First-principles data

With PET-MAD-S 1.6+D3(BJ) (machine-learned potential), we obtain for LuAuH2F2 (space group R3m, No. 160) an enthalpy of formation of -1.56 eV atom⁻¹.
With r²SCAN, we obtain for TiSi2GeO8 (space group P-1, No. 2) (12 GPa) an average volume per atom of 8.5 Å³ per atom.
With r²SCAN, we obtain for SnCd2SeTe2 (space group P-3m1, No. 164) (lattice fixed to that of SnGe2SeTe2) a density of states N(E) averaged over approximately E_F ± 0.2 eV of 0.147 states/eV per atom.
With GGA-PBE, we obtain for BiScO3 (space group R3m, No. 160) (remark: doubtful: it includes the strain energy of another functional's geometry) an enthalpy of formation of -2.32 eV atom⁻¹.
Calculations on HfTi3O8 (space group Cm, No. 8) (biaxial ε_∥ = +1.2%, (010) plane) with GGA-PBEsol yield a unit cell dimension a of 12.58 Å, a lattice constant b of 3.762 Å, a unit-cell edge length c of 6.713 Å, a crystal density of 4.922 g/cc, an average distance from each atom to its closest neighbor of 1.879 Å and a shortest center-to-vertex distance in the Hf coordination polyhedron of 1.978 Å.
With PET-OMat-S+D3(BJ) (machine-learned potential), we obtain for Cd4AsPCl2 (space group P1, No. 1) a Hill shear modulus of 7.85 GPa, a polycrystalline Young's modulus (Hill) of 20.79 GPa, a largest normal-mode wavenumber at the simulation cell's Brillouin-zone center of 354.5 cm^-1 and an energy per atom referenced to the Pm-ordered phase with 46% unlike pairs of -42.75 meV per atom.
Calculations on NiCuAl2 (space group P4mm, No. 99) with GGA-PBE yield an average volume per atom of 13.2 Å³ per atom.
With GGA-PBEsol, we obtain for CsKHCl (space group P4mm, No. 99) a calculated E_g of 2.86 eV.
With GGA-PBE, we obtain for PdNiAg2 (space group Pmmm) (+1.6% biaxial strain in the (010) plane, other dimensions held) a magnetic moment per atom of 0.12 μ_B/atom.
With GGA-PBE, we obtain for NbTa (space group P4/mmm, No. 123) (lattice fixed to that of HfTa) a density of states N(E) averaged over approximately E_F ± 0.2 eV of 1.488 states/eV per atom and a mean Fermi velocity ⟨v_F⟩ of 4.372 10⁵ m/s.
Calculations on Sb2Ga3P5 (space group I-4m2, No. 119) with GGA-PBEsol yield a density of states N(E) averaged over approximately E_F ± 0.2 eV of 0.168 states/eV per atom.
Calculations on AlSb (space group F-43m) (-2.4% biaxial strain in the (001) plane) with GGA-PBE yield an E(ε) − E(0) of 9.104 meV per atom and a mean in-plane normal stress in the tension-positive convention of -2.046 GPa.